Computed values

## AsBiCa2Cd [Cmc21], in the Ca2CdSbBi lattice
DFT-HSE06 results
computed minimum direct energy gap: 0.701 eV

## Hf3O10Sr4 [I4/mmm]
DFT-PBEsol results
effective mass of electrons: 0.48 m_e

## Ba2NiO3F [P4/nmm]
DFT-r2SCAN results
magnetization M: 0.1 μ_B/atom

## Al6CoCu2Pt [P3m1]
vdW-DF-cx results
remark: doubtful: it includes the strain energy of another functional's geometry
formation energy from the elements: -0.4 eV atom⁻¹